[r2SCAN+rVV10] rhombohedral In2BaGe2As2 [R-3m]: bulk modulus K = 55 GPa
[r2SCAN+rVV10] triclinic Cs4K4CrO5N9F [P1]: bulk modulus K = 20 GPa
[r2SCAN] cubic MnN2 [Pa-3]: bulk modulus K = 192 GPa
[r2SCAN+rVV10] rhombohedral SnCdAs2 [R-3m]: bulk modulus K = 75 GPa